- Ga2InBAs4 in Pm, +3.6% biaxial strain in the (001) plane: HSE06 (remark: doubtful: the step to a band edge, which was taken from another method's bands, may not hold here) calculated direct band gap 0.383 eV
- monoclinic Ba2CaB2O6 in C2/m, (001) in-plane biaxial strain of -2%: PBEsol calculated direct band gap 4.108 eV